We ran HSE06 on r²SCAN geometries on an O atom (bonded to 1 Ga and 2 Zn; 3.54 Å from the defect) at an O vacancy (charge 0; the missing O was bonded to 2 In and 1 Ga; nearest metals In at 1.7 Å, In at 1.8 Å, Ga at 2.4 Å, Ga at 3.5 Å and In at 3.7 Å) in amorphous InGaZnO₄ generated with a cooling rate of 270 K/ps (remark: such values missed their lab check; a learned potential made the glass; includes a lasting rearrangement of the glass) and found that its ¹⁷O quadrupole coupling constant (C_Q) is 5.67 MHz.